Calculated properties

When H interstitial in a TiN(001)/amorphous HfO₂/TiN(001) stack containing 5.2 additional O per nm² (within the electrode, d = 3.2 Å from interface 1, 8.6×10¹³ cm^-2) is calculated with PBEsol (remark: one site in one model; only its sign was checked against measurements), the electron injection barrier shift (positive = EWF increase) is 0.00 eV.
We ran r²SCAN on O on N's site in a stack of orthorhombic Hf0.5Zr0.5O2 between TiN(111) electrodes with 5.6 more O per nm² (6-fold Ti-coordinated site in the electrode, 1.1 Å from interface 1, 6.3×10¹³ cm⁻²) (remark: one site in one model; the oxide holds a little charge at the Fermi level; only its sign was checked against measurements) and found that its electron injection barrier shift (positive = EWF increase) is 0.00 eV.
We ran PBEsol on O substituting for N in a stack of amorphous ZrO₂ sandwiched between TiN(001) electrodes (outermost electrode layer at interface 1, site coordinated by 5 Ti, 8.6×10¹³ cm⁻²) (remark: one site in one model; the oxide holds a little charge at the Fermi level; only its sign was checked against measurements) and found that its electron injection barrier shift (positive = EWF increase) is -0.04 eV.
When C_O in the TaN(001)/a-HfO₂/TaN(001) stack with 4.8 excess O per nm² (distance to the outermost electrode plane 2.0 Å, interface 1, neighbours: 2 Hf, 1 Ta, sheet density 8.0×10¹³ cm⁻²) is calculated with HSE06 (remark: one site in one model; only its sign was checked against measurements), the electron injection barrier shift (positive = EWF increase) is 0.07 eV.
We ran r²SCAN on interstitial N in a stack of orthorhombic Hf0.5Zr0.5O2 between W(001) electrodes with 6.0 more O per nm² (defect density = 7.5×10¹³ cm⁻², located in the electrode's outer plane at interface 1) (remark: one site in one model; only its sign was checked against measurements) and found that its electron injection barrier shift (positive = EWF increase) is 0.01 eV.
When a W vacancy in a stack of monoclinic HfO2(010) between W(110) electrodes with 5.6 more O per nm² (in the electrode's outer plane at interface 1, at a site bonded to 1 O + 10 W, 9.4×10¹³ per cm²) is calculated with HSE06 (remark: one site in one model; only its sign was checked against measurements), the electron injection barrier shift (positive = EWF increase) is -0.13 eV.
We ran HSE06 on interstitial O in the stack Mo(110)/amorphous Al₂O₃/Mo(110), with 6.2 additional O/nm² (within the electrode, d = 3.3 Å from interface 1, 8.9×10¹³ cm^-2) (remark: one site in one model; only its sign was checked against measurements) and found that its electron injection barrier shift (positive = EWF increase) is 0.01 eV.
We ran LAK on Al substituting for Ti in a stack of amorphous HfO₂ sandwiched between Ti₃AlC(001) electrodes (on a site coordinated to 4 Al + 1 C + 1 O in the electrode plane adjoining interface 1, at an areal concentration of 7.2×10¹³ cm⁻²) (remark: one site in one model; the oxide holds a little charge at the Fermi level; only its sign was checked against measurements) and found that its electron injection barrier shift (positive = EWF increase) is -0.02 eV.